The defect complex of Al_Si with off-centre C_Ni in NiSi (Pnma) (MnP structure, 96-atom host supercell, relaxed distance 2.17 Å, ideal site distance 2.36 Å, 2 common host neighbors, C with 3 Si and 1 Ni neighbors) was studied in r2SCAN, where its change in total relaxation volume on association of the two defects equals 0.5 Å^3, its maximum host-atom displacement equals 0.59 angstrom, its QTAIM atomic charge q(Al) equals 1.92 e, its shortest Al-Ni interatomic distance equals 2.33 angstrom, its distance of the aluminum atom from its nominal lattice position equals 0.18 angstrom and its QTAIM atomic charge q(C) equals -2.56 e.